Calculated properties

[HSE] TaNbV2O10 [P1, #1], neutral O vacancy defect (site 8 of 10), supercell size: 28 atoms, reference: pure elements: E_form = 0.71 eV